Within r2SCAN+rVV10, LiDyS₂ (space group No. 164) is found to have a ρ_calc of 4.75 g/cc and a formation energy with respect to competing phases of 61 meV atom⁻¹. Within hybrid DFT (HSE06), spinel Y₂MgS₄ is found to have a calculated Eg (direct) of 2.78 eV. Cr5V3O16 (space group C2) was studied in r2SCAN+U, where its average volume per atom equals 9.7 A^3/atom. Within r2SCAN+rVV10, MnRhO₃ (space group No. 148) is found to have a formation enthalpy of -1.48 eV/atom. Within DFT (r2SCAN), Ni2PdF6 (space group P42/mnm) is found to have an average volume per atom of 12.0 A^3/atom. CsPbScO4 (space group P21/m) was studied in r2SCAN+rVV10, where its average volume per atom equals 18.5 A^3/atom. Cs₂Rb₂Al₅F₁₉ (space group No. 123) (compare: mixture) was studied in RPBE against the same mixture, where its RPBE energy relative to the mixture of competing phases equals 45 meV atom⁻¹. SrMn₂O₄ (space group No. 2) was studied in r2SCAN+U+rVV10, where its maximum on-site magnetic moment equals 3.26 Bohr magnetons, its saturation magnetisation μ_0M_s equals 0.00 T and its energy advantage of parallel spin alignment over the best alternative arrangement equals -53.8 meV per magnetic atom.